Simulation summary

* ZrNbAl6 (space group Cmmm): PBEsol+DMFT maximum dynamically screened moment of a d shell in the paramagnetic state 0.065 Bohr magnetons, largest unscreened (instantaneous) d-shell local moment 1.736 Bohr magnetons, QP mass enhancement 1.042
* Sc2Zr2FeRuCo2 (space group I4mm): HISS computed bandgap energy 0.00 eV
* ScAgF4 (space group P4/mmm): r²SCAN+D3(BJ)-ATM average high-frequency dielectric constant 2.879, orientationally averaged refractive index in the long-wavelength limit 1.697, birefringence (n$_{e}$ − n$_{o}$) 0.013
* L11 CuNi (space group R-3m): EAM (force field) lowest zone-centre optic mode frequency (negative when imaginary) 130.5 cm⁻¹
* tetragonal BaAgGe$_{3}$ (space group I4mm, tetragonal): WC computed bandgap energy 0.00 eV
* TaTi3C2N2 (space group P4/mmm): r²SCAN ΔE$_{f}$ -1.43 eV/atom
* cubic RhSn$_{2}$ (space group Fm$\bar{3}$m, cubic): GGA-PBEsol density of states within about 0.2 eV of the Fermi energy 0.387 states/eV per atom, mean magnitude of the group velocity on the Fermi surface 8.416 10⁵ m/s, modulus of rigidity (Hill average) 34.19 GPa, modulus of elasticity (Hill average) 93.30 GPa, elastic stiffness c11 164.8 GPa, elastic stiffness c12 89.52 GPa
* A15 V$_{3}$Ir, +3.6% (111) biaxial strain: WC density of states within about 0.2 eV of the Fermi energy 0.747 states/eV per atom
* tetragonal RhIn$_{2}$ (space group P4/mmm, tetragonal): r²SCAN basal-plane resistivity scaling figure of merit (ρ$_{0λ}$) 9.181 10⁻¹⁶ Ω m², c-axis resistivity scaling figure of merit (ρ$_{0λ}$) 20.67 10⁻¹⁶ Ω m²
* orthorhombic PbCdSn$_{2}$Se$_{4}$ (space group Pmmm, orthorhombic), +3.38% [100]/[010] shear strain: r²SCAN E(ε) − E(0) 1.435 meV atom⁻¹, shear stress component 0.538 GPa
* rhombohedral InB$_{3}$As$_{2}$Sb$_{2}$ (space group R3m, rhombohedral): GGA-PBEsol density of states within about 0.2 eV of the Fermi energy 0.132 states/eV per atom
* orthorhombic Mn$_{2}$Co$_{3}$Tl (space group Cmmm, orthorhombic): GGA-PBEsol (remark: without LO-TO splitting) maximum zone-center phonon frequency (no LO-TO splitting) 299 cm⁻¹